HfNbV2C4 (P2/m)
functional: PBEsol
frequency of the lowest Γ-point optical mode (negative values denote imaginary frequencies): 114.6 1/cm
electron-phonon coupling constant λ: 0.693
electron MFP at 300 K: 3.032 nm

Hf3 O8 Si1 (P-43m)
functional: PBEsol
frequency of the lowest Γ-point optical mode (negative values denote imaginary frequencies): 92.83 1/cm
isotropic average of the lattice thermal conductivity tensor at 300 K: 6.463 W m-1 K-1
Tr(κ_L)/3 at 300 K with zero isotopic mass variance: 6.481 W m-1 K-1

Hg1 Mg5 O6 (P4/mmm)
functional: PBEsol
frequency of the lowest Γ-point optical mode (negative values denote imaginary frequencies): -132.0 1/cm

Ga3 In1 P1 Sb3 (P3m1), uniaxial [0001] strain of +2%
functional: r2SCAN
frequency of the lowest Γ-point optical mode (negative values denote imaginary frequencies): 33.54 1/cm